Computed values

Q: What does DFT-r2SCAN give for Re4Y2SiGeC2 (space group Amm2, no. 38) (-3.6% equibiaxial strain in (001), other strain components zero) (remark: doubtful)?
A: The E_strained − E_unstrained is 67.11 meV/atom.

Task: estimate the GFN1-xTB (tight binding) result for Al3InNAs3 (space group Cm, no. 8) (+3% equibiaxial strain in (001), other strain components zero).
Answer: E_strained − E_unstrained 15.69 meV/atom and mean biaxial stress (tension positive) 4.035 GPa

Task: estimate the GFN1-xTB (tight binding) result for Ti3ZrO8 (space group C2/m, no. 12) (-2% (001) biaxial strain).
Answer: E_strained − E_unstrained 5.736 meV/atom and mean biaxial stress (tension positive) -4.716 GPa

Q: What does non-SCC DFTB (tight binding) give for α-quartz SiO2 (space group P3121) (+2.4% biaxial strain in the (0001) plane, other dimensions held)?
A: The E_strained − E_unstrained is 3.217 meV/atom and the mean biaxial stress (tension positive) is 1.664 GPa.